Simulation summary

Compound	Symmetry	Case	Functional	Result
AsCu<sub>2</sub>SbSr	P4/nmm, #129	Bi-for-Sb substitution, 1 in 8	HSE06	density of states within about 0.4 eV of the Fermi level 0.290 states/eV per atom
LaPdPb	P31m	Mg substituting for Pb, 1 in 9	r2SCAN	density of states within about 0.4 eV of the Fermi level 0.450 states/eV per atom
Ga<sub>3</sub>OZr<sub>5</sub>	P6<sub>3</sub>/mcm, #193	Pb-for-Zr substitution (17-fold site), 1 in 20	r²SCAN+SOC	density of states within about 0.4 eV of the Fermi level 0.561 states/eV per atom
Au<sub>2</sub>NSr<sub>4</sub>	I4/mmm, #139	neutral N vacancy defect, 35-atom cell	HSE06	density of states within about 0.4 eV of the Fermi level 0.380 states/eV per atom
L12 Pt<sub>3</sub>Sn	-	Cu-for-Sn substitution, 25% Cu	LDA	density of states within about 0.4 eV of the Fermi level 0.698 states/eV per atom
CMgScZr<sub>2</sub>	P4/mmm, #123	-	LDA	density of states within about 0.4 eV of the Fermi level 0.762 states/eV per atom
Al<sub>7</sub>La<sub>4</sub>NiPd<sub>6</sub>Pt<sub>2</sub>	P-42m, #111	far pair	r²SCAN+SOC	density of states within about 0.4 eV of the Fermi level 0.661 states/eV per atom
Mo<sub>5</sub>Nb<sub>2</sub>V	I4/mmm, #139	Ta-for-Nb substitution, 25% Ta	TASK	density of states within about 0.4 eV of the Fermi level 0.576 states/eV per atom
Al<sub>7</sub>Pd<sub>2</sub>Y<sub>3</sub>	R-3m, #166	Cd-for-Pd substitution, 1 in 8	r2SCAN	density of states within about 0.4 eV of the Fermi level 0.434 states/eV per atom
Ga<sub>6</sub>RuSr<sub>2</sub>	P-3, #147	-	PBEsol	density of states within about 0.4 eV of the Fermi level 0.439 states/eV per atom
stannite-type Cu<sub>2</sub>GeMnSe<sub>4</sub>	-	neutral interstitial Li, 32-atom cell	r2SCAN	density of states within about 0.4 eV of the Fermi level 0.141 states/eV per atom; spin polarisation near the Fermi level -58.94 %; net spin moment of the cell 19.07 μB; largest spin moment on one atom 4.356 μB
TiTa2Mo6	P-31m	-	r2SCAN	density of states within about 0.4 eV of the Fermi level 0.676 states/eV per atom
CoFe<sub>2</sub>Pt<sub>3</sub>	P4/mmm, #123	-	r²SCAN+rVV10	density of states within about 0.4 eV of the Fermi level 0.681 states/eV per atom; spin polarisation near the Fermi level -57.77 %; largest spin moment on one atom 3.230 μB
Ga<sub>2</sub>RuV<sub>5</sub>	P-4m2, #115	Nb-for-vanadium substitution (site 1 of 2), 1 in 20	vdW-DF2	density of states within about 0.4 eV of the Fermi level 1.149 states/eV per atom
C<sub>4</sub>Ge<sub>2</sub>Hf<sub>7</sub>TiZn<sub>2</sub>	Aem2, #39	far pair	MS-PBEl	density of states within about 0.4 eV of the Fermi level 0.432 states/eV per atom
Ge<sub>4</sub>Si<sub>9</sub>Sn	R3m, #160	-	r²SCAN+rVV10	density of states within about 0.4 eV of the Fermi level 0.068 states/eV per atom
FeIrTi<sub>2</sub>	P4/mmm, #123	Mn-for-Fe substitution, 1 in 8	PBEsol	density of states within about 0.4 eV of the Fermi level 0.746 states/eV per atom; spin polarisation near the Fermi level 31.16 %; net spin moment of the cell 4.048 μB; largest spin moment on one atom 0.905 μB
RbF2	I4/mmm	-	HSE03	density of states within about 0.4 eV of the Fermi level 0.862 states/eV per atom
AsPSe<sub>2</sub>Y<sub>4</sub>	P2/m, #10	-	HSE06	density of states within about 0.4 eV of the Fermi level 0.273 states/eV per atom
Ca<sub>2</sub>Cu<sub>3</sub>O<sub>5</sub>	Cmmm, #65	-	r2SCAN	density of states within about 0.4 eV of the Fermi level 0.247 states/eV per atom
CNTiW	P3, #143	neutral Ti vacancy defect (site 3 of 3), 36-atom cell	r²SCAN+D3(BJ)-ATM+SOC	density of states within about 0.4 eV of the Fermi level 0.370 states/eV per atom
Au<sub>6</sub>SnZn<sub>8</sub>	R-3, #148	Co-for-Zn substitution (6-fold site), 1 in 16	PBEsol	density of states within about 0.4 eV of the Fermi level 0.370 states/eV per atom; spin polarisation near the Fermi level -23.41 %; net spin moment of the cell 1.688 μB; largest spin moment on one atom 1.750 μB
CHf<sub>4</sub>N<sub>5</sub>Zr<sub>2</sub>	C2/m, #12	-	HSE06	density of states within about 0.4 eV of the Fermi level 0.224 states/eV per atom
SiTa<sub>2</sub>	I4/mcm, #140	Pb-for-Si substitution, 1 in 8	HSE06	density of states within about 0.4 eV of the Fermi level 0.447 states/eV per atom